alpha-aluminum oxide in R-3c, #167, Al-site As (AsAl), charge state +2 / r2SCAN (remark: such values missed their lab check, which had only other elements) / initial-state Al 2p BE shift vs. pristine bulk (one atom, 2.7 Å from defect center): 1.10 eV / ΔEB(Al 2p) relative to the perfect crystal (initial state, mean of 3 atoms 2.9 Å from the defect centre): 0.91 eV / ΔEB(Al 2p) relative to the perfect crystal (initial state, mean of 2 atoms 3.3 Å from the defect centre): 0.81 eV
wurtzite AlN in P63mc, P on Al's site, charge -2 / r2SCAN (remark: such values missed their lab check, which had only other elements) / ΔEB(Al 2p) relative to the perfect crystal (initial state, mean of 2 atoms 2.5 Å from the defect centre): -0.81 eV / ΔEB(Al 2p) relative to the perfect crystal (initial state, mean of 2 atoms 2.9 Å from the defect centre): -1.00 eV / ΔEB(Al 2p) relative to the perfect crystal (initial state, mean of 2 atoms 3.1 Å from the defect centre): -0.54 eV / ΔEB(Al 2p) relative to the perfect crystal (initial state, mean of 2 atoms 3.2 Å from the defect centre): -0.80 eV / initial-state ΔEB(Al 2p) w.r.t. perfect crystal (avg. of 2 atoms at r = 3.6 Å from defect center, lower-valued of 2 site types at this r): -1.33 eV / initial-state ΔEB(Al 2p) w.r.t. perfect crystal (one atom at r = 3.6 Å from defect center, higher-valued of 2 site types at this r): -1.30 eV